Simulation summary

Ba3SiS5 (Pnma, No. 62), Co_Si center by the study of a defect (r²SCAN+rVV10, against HSE06's band edges) => ΔH_f of the defect at E_F = E_VBM + E_g/2 in its most favorable growth limit -0.49 eV
MgCd3Te4 (P-43m), interstitial O by the study of a defect (r²SCAN+rVV10, against HSE06's band edges) => ΔH_f of the defect at E_F = E_VBM + E_g/2 in its most favorable growth limit 3.13 eV, interstitial E_f at E_F = E_g/2 (elemental chemical potential) -0.95 eV
zinc-blende CdSe, Zn_i center by the study of a defect (r²SCAN, against HSE06's band edges) => ΔH_f of the defect at E_F = E_VBM + E_g/2 in its most favorable growth limit 0.26 eV, interstitial E_f at E_F = E_g/2 (elemental chemical potential) 0.09 eV
Zr3O3N2 (Cmcm), Fe on Zr's site by the study of a defect (r²SCAN, against HSE06's band edges) => ΔH_f of the defect at E_F = E_VBM + E_g/2 in its most favorable growth limit 3.41 eV
As2O3 (P21), interstitial Zn by the study of a defect (r²SCAN+rVV10, against HSE06's band edges) => ΔH_f of the defect at E_F = E_VBM + E_g/2 in its most favorable growth limit 2.84 eV, interstitial E_f at E_F = E_g/2 (elemental chemical potential) 1.36 eV
Ag3AsS4 (Pmn21), interstitial H by the study of a defect (r²SCAN, against HSE06's band edges) => ΔH_f of the defect at E_F = E_VBM + E_g/2 in its most favorable growth limit 1.03 eV
Ca3Si2O7 (P21/c), Tl on Ca's site by the study of a defect (r²SCAN, against HSE06's band edges) => ΔH_f of the defect at E_F = E_VBM + E_g/2 in its most favorable growth limit 0.32 eV
MoSr3O6 (R-3, No. 148), Sb_Mo center by the study of a defect (r²SCAN, against HSE06's band edges, with one trapped carrier's self-interaction removed) => ΔH_f of the defect at E_F = E_VBM + E_g/2 in its most favorable growth limit 0.23 eV
Ag2GeTe2S (Cmc21, No. 36), N_i center by the study of a defect (r²SCAN+rVV10, against HSE06's band edges) => ΔH_f of the defect at E_F = E_VBM + E_g/2 in its most favorable growth limit 2.55 eV, interstitial E_f at E_F = E_g/2 (elemental chemical potential) 1.52 eV
cubic InP (F-43m, No. 216), Fe_i center by the study of a defect (r²SCAN, against HSE06's band edges) => ΔH_f of the defect at E_F = E_VBM + E_g/2 in its most favorable growth limit 1.92 eV, interstitial E_f at E_F = E_g/2 (elemental chemical potential) 1.78 eV
SiSe2 (Ibam, No. 72), Cr_Si center by the study of a defect (r²SCAN+rVV10, against HSE06's band edges) => ΔH_f of the defect at E_F = E_VBM + E_g/2 in its most favorable growth limit 1.32 eV
Sr3BaO4 (Pm-3m, No. 221), Li_Sr center by the study of a defect (r²SCAN, against HSE06's band edges, with one trapped carrier's self-interaction removed) => ΔH_f of the defect at E_F = E_VBM + E_g/2 in its most favorable growth limit 0.09 eV, E_form (lowest-energy defect site, midgap E_F, growth conditions favouring the defect) 0.09 eV